Compound  Symmetry  Case  Theory  Result
Al2 Mg1 Se4  I-42m  -  PBEsol  K0 39 GPa
Al2 Ir6 Zn3 Zr1  Immm  (100) biaxial strain, ε∥ = +1.5%, ε⊥ = 0  HISS  density of states N(E) averaged over approximately EF ± 0.4 eV 0.165 states/eV per atom; strain energy 10.97 meV atom⁻¹; direction-averaged in-plane stress σip (positive for tension) 8.079 GPa